We ran a photovoltaic cell's simulation (drift-diffusion, with HSE06's gap and AMSET on r2SCAN's bands) on Tl$_6$Mg$_5$PdO$_{16}$ in P2/m (light: lamp, lifetime: 1, gap: HSE06, bands: semilocal) and found that its power conversion efficiency under lamp illumination is 7.7 %, its PV cell open circuit voltage under lamp irradiation is 0.77 V, its short-circuit photocurrent normalised to incident optical power from the lamp is 139 mA/W and its J–V curve fill factor under lamp irradiation is 72 %.
When Ba2AsI in R-3m (light: lamp, lifetime: 1, gap: HSE06, bands: semilocal) is calculated with a photovoltaic cell's simulation (drift-diffusion, with HSE06's gap and AMSET on r2SCAN's bands), the power conversion efficiency under lamp illumination is 19.3 %, the PV cell open circuit voltage under lamp irradiation is 0.83 V, the short-circuit photocurrent normalised to incident optical power from the lamp is 315 mA/W and the J–V curve fill factor under lamp irradiation is 73 %.
We ran a photovoltaic cell's simulation (drift-diffusion, with HSE06's gap and AMSET on r2SCAN's bands) on In13P11S3 in P3 and found that its power conversion efficiency under lamp illumination is 5.2 %, its J–V curve fill factor under lamp irradiation is 55 %, its short-circuit photocurrent normalised to incident optical power from the lamp is 395 mA/W and its PV cell open circuit voltage under lamp irradiation is 0.24 V.
When Mg$_2$HgCdTe$_4$ in I$\bar{4}$ (light: lamp, lifetime: 1, gap: HSE06, bands: semilocal) is calculated with a photovoltaic cell's simulation (drift-diffusion, with HSE06's gap and AMSET on r2SCAN's bands), the power conversion efficiency under lamp illumination is 29.7 %, the PV cell open circuit voltage under lamp irradiation is 0.84 V, the short-circuit photocurrent normalised to incident optical power from the lamp is 460 mA/W and the J–V curve fill factor under lamp irradiation is 77 %.